{"formula": "La-for-Si substitution in the near-interface region of SiO2 on polar-oriented 4H-SiC", "case": "3.0 Å into the amorphous SiO2 from interface 2, the C face, (000-1), of 4H-SiC against SiO2, at a site bonded to 1 C + 3 O", "xc": "hybrid DFT (HSE06)", "remark": "one site in one model; shallow levels aren't counted; includes a wider rearrangement of the stack", "stable charge state at the VBM of 4H-SiC [e]": 1, "stable defect charge in the n-type limit (E_F = E_CBM) of 4H-SiC [e]": -1}